Computed values

splitting of surface-bound HI into hydrogen and iodine adatoms on the (110) face of molybdenum already carrying 1.8 CH2CHCHCH2 per square nanometer, cell cross-section 1.12 nm^2
functional: r2SCAN+rVV10//rev-vdW-DF2
remark: the same calculation in rev-vdW-DF2 missed its lab check on clean surfaces' barriers; the layer has a lower arrangement that the search missed; any barrier to entering the layer is left out; the saddle is mainly another motion than the bond's breaking
transition-state energy relative to the gas-phase reactant: -0.79 eV

hydroxylated HfO2(-111) of the monoclinic phase, with 2.3 terminal and 2.3 bridging OH groups per nm², reaction O-AlMe2* + H2O → O-AlMe(OH)* + CH4 (co-reactant's ligand exchange; following O-H* + AlMe3 → O-AlMe2* + CH4; the grafted Al is bonded to one O and one OH of the surface), slab area 1.31 nm² per cell
functional: r2SCAN+rVV10
highest occupied level of the slab relative to the vacuum level before the reaction: -6.57 eV
pre-reaction slab LUMO (vs. vacuum): -2.20 eV
change in outward electric dipole moment per cell on forming the activated complex from the unreacted surface: 0.26 e Å

rhombohedral LaAlO3 (R-3c), Hf on Al's site next to a vacancy of O, in its lowest form at each charge
functional: HSE
remark: rough, as the host's stress is far from linear; the supercell may bias an open shell's anisotropy; a charge isn't stable at this strain; not checked against measurements
(0/-1) charge transition level above the VBM at -1% strain under uniaxial stress along [100], most favorable defect orientation: 5.178 eV
(0/-1) charge transition level above the VBM at +1% strain under uniaxial stress along [100], most favorable defect orientation: 5.175 eV

gas-phase ligand exchange PtH(MeCp)(CH3)2 + AlH3 → PtH2(MeCp)(CH3) + AlH2(CH3)
functional: transition-state theory with Eckart tunneling on ωB97M-V//ωB97X-D3(BJ)
remark: not checked against measurements
log₁₀ reaction probability per collision (100 °C, high-pressure limit): -9.5
log₁₀ reaction probability per collision (200 °C, high-pressure limit): -8.5
log₁₀ reaction probability per collision (300 °C, high-pressure limit): -7.9
log₁₀ reaction probability per collision (400 °C, high-pressure limit): -7.4

amorphous-phase In2O3, H atom (of a hydroxyl; nearest O at 0.974 and 2.05 Å; its O has In at 2.19 Å (which has 5 O), In at 2.31 Å (6 O), In at 2.47 Å (5 O)) at interstitial H (charge +1; as a hydroxyl; nearest metals In at 2.6 Å, In at 2.7 Å, In at 3.1 Å, In at 3.3 Å and In at 3.4 Å)
functional: LAK on r2SCAN geometries
remark: such values missed their lab check, which had only other elements; a learned potential made the glass; includes a lasting rearrangement of the glass
nuclear quadrupole coupling constant C_Q of ²H: 0.275 MHz
EFG asymmetry parameter η: 0.06

amorphous In-Zn oxide (In:Zn = 1:2), O atom (bonded to 2 In and 2 Zn; to 2 In and 3 Zn without the defect; 2.59 Å from the defect) at an O vacancy (charge +2; the missing O was bonded to 1 In and 3 Zn; nearest metals Zn at 2.1 Å, Zn at 2.3 Å, In at 2.6 Å, Zn at 2.9 Å and Zn at 2.9 Å)
functional: HSE06 on r2SCAN geometries
remark: such values missed their lab check; a learned potential made the glass
¹⁷O quadrupolar coupling constant C_Q: -3.20 MHz

RhF6* → RhF5* + F* on Rh(111) precovered with 9.9 O/nm², cell cross-section 1.01 nm^2
functional: RPBE//rev-vdW-DF2
remark: the barrier may be too high, as the path starts above the reactants' lowest state; the layer rearranges into a higher form than its reference, and a lower one may exist; the search may have missed a lower arrangement of the layer; any barrier to entering the layer is left out; no saddle was found on the path
peak energy of the proposed reaction pathway with respect to the gaseous reactant: 0.44 eV

α-cristobalite SiO2(101) with 4.9 single silanols per nm², those unreacted O-H bonds that were held in place (6 per cell) around the step O-SiH3* + H2O → O-SiH2(OH)* + H2 (earlier: SiH3(NiPr2) binds at O-H and loses NiPr2 as HNiPr2), 1.6 nm² cell
functional: finite-field PBEsol
remark: not checked against measurements; the product may have lower forms; each bond is taken as a local mode
integrated molar absorption coefficient summed over their IR stretching bands (after the step, field normal to the surface): 42 km/mol

cubic Si (Fd-3m, No. 227), brittle cleavage along a (100) sheet of Sb solutes occupying Si lattice sites, Sb areal density 1.69 nm⁻², i.e. 1 per 4 in-plane primitive cells, uncharged cell, interlayer spacing 1.36 Å at the cut
functional: r²SCAN
maximum local magnetic moment at a rigid opening of 2.2 Å: 0.18 μ_B
largest local moment μ_max in the unrelaxed, widely separated halves: 0.20 μ_B

pair of neutral Ta and Hg atoms in vacuum, unrestricted formalism, lowest electronic state obtained
functional: scalar-relativistic r2SCAN
mean-square total spin ⟨S²⟩ at a distance of 1 Å: 8.76
mean-square total spin ⟨S²⟩ at a distance of 1.1 Å: 8.76
mean-square total spin ⟨S²⟩ at a distance of 1.2 Å: 8.76
mean-square total spin ⟨S²⟩ at a distance of 1.3 Å: 8.76
mean-square total spin ⟨S²⟩ at a distance of 1.4 Å: 8.76
mean-square total spin ⟨S²⟩ at a distance of 1.5 Å: 8.76

monoclinic InGaZnO4 (P2/m, No. 10), Zn-on-Ga antisite next to N substituting for O, cation-ordered model, O sublattice site surrounded by 2 Ga + 2 Zn at 1.99 Å on average, spin moment 2 μB at charge +2 and 1 μB at charge +1, higher-energy local minimum at charge +2
functional: DD-r2SCAN
remark: one charge is never the lowest (negative U); from an extrapolated curve; such barriers missed their lab check, and real ones can be far lower
height of the crossing point above the initial-state minimum in the configuration coordinate diagram, hole capture at q = +1: 0.04 eV

Si(001)-(2×1), bare except at the reaction site, reaction SiH2Cl* → SiHCl* + H* (decomposition of an adsorbed fragment; the group's H moves to a surface Si atom that is three or more bonds from its site, and its Si atom bonds to a surface Si atom that is two bonds from its site) at the two atoms of one dimer (Si-SiH2Cl and Ge-Cl), periodic surface cell, 2.36 nm²
functional: HSE06-D3(BJ)//r2SCAN+rVV10
remark: not checked against measurements; a bare dimer is flat rather than buckled in some state; the reference surface relaxed to a lower form
ΔE_rxn: -0.47 eV

amorphous indium zinc oxide with an atomic In:Zn ratio of 2:1, In atom (bonded to 5 O; to 6 O without the defect; 3.66 Å from the defect) at an O vacancy (charge 0; the missing O was bonded to 3 In and 1 Zn; nearest metals In at 1.6 Å, Zn at 1.8 Å, In at 2.0 Å, In at 2.9 Å and In at 3.7 Å)
functional: r²SCAN
remark: such values missed their lab check, which had only other elements; a learned potential made the glass; includes a lasting rearrangement of the glass
quadrupole coupling constant C_Q of ¹¹⁵In: -91 MHz
EFG asymmetry parameter η: 0.25

gaseous ZrF2(OH), name: difluoro(hydroxo)zirconium
functional: binary-encounter-Bethe (BEB) theory on G0W0 levels//ωB97X-D3(BJ)
remark: not checked against measurements
total electron-impact ionization cross section at 50 eV: 7.80 Å²
total electron-impact ionization cross section at 70 eV: 8.70 Å²
total electron-impact ionization cross section at 100 eV: 8.95 Å²
total electron-impact ionization cross section at 200 eV: 7.77 Å²
total electron-impact ionization cross section at 500 eV: 4.93 Å²
total electron-impact ionization cross section at 1000 eV: 3.09 Å²

cubic NiAl (Pm-3m, No. 221), shear plane (110), shear direction [001], constant isotropic confining pressure 4 GPa, all other stresses relaxed, stress and strain zeroed after pressurization
functional: GGA-PBEsol
remark: not checked against measurements; in r2SCAN an instability sets in before the peak
ideal shear strength τ_max (first peak of true stress vs. strain): 18.5 GPa
engineering shear strain at peak shear stress: 24.5 %

m-ZrO2, interstitial N atom, net magnetization 0 μB (q = +1), 1 μB (q = 0), metastable geometry for q = +1
functional: HSE
remark: one charge is never the lowest (negative U)
donor level (0/+) above Ev: 2.49 eV
donor level (0/+) below Ec: 2.80 eV